Formula & System & Method & Remark & Binding energy before reaction (negative if bound) [eV] & Reaction energy after desorption of the gaseous product, relative to the separated reactants [eV] & E(separated products, best site found) − E(separated reactants) [eV] & Energy change from separated reactants to products still adsorbed on the surface [eV] & E$_{des}$ of the gaseous product [eV] \\
\hline
hydroxylated α-cristobalite SiO$_2$(101) with 4.9 single silanols per nm² & reaction O-Cu(hfac)* + HCOOH → O-Cu(O2CH)* + Hhfac (co-reactant's ligand exchange; following O-H* + Cu(hfac)2 → O-Cu(hfac)* + Hhfac; the grafted Cu is bonded to one O of the surface), 1.63 nm² surface cell & RPBE//r2SCAN+rVV10 & not checked against measurements & -0.13 & 0.53 & 0.15 & 0.94 & -0.41 \\